1. quartz (silica) in P3$_{2}$21, trigonal, pressure: 3 GPa: M06-SX calculated bandgap energy 8.56 eV [observed: SiO2 (α-quartz, P3121) at ambient pressure: band gap = 8.9 eV]